Calculated properties

| formula | symmetry | system | theory | remark | lowest principal value of the elastic dipole (positive if it expands the crystal) (charge 0) [eV] | middle principal value of the elastic dipole (positive if it expands the crystal) (charge 0) [eV] | highest principal value of the elastic dipole (positive if it expands the crystal) (charge 0) [eV] |
|---|---|---|---|---|---|---|---|
| ZnGaInO4 | P2/m | Ir on the Ga site (IrGa), cation-ordered cell, minimum-energy defect configuration for every charge state | hybrid DFT (HSE06) | the supercell may bias an open shell's anisotropy; not checked against measurements | 4.4 | 6.0 | 9.6 |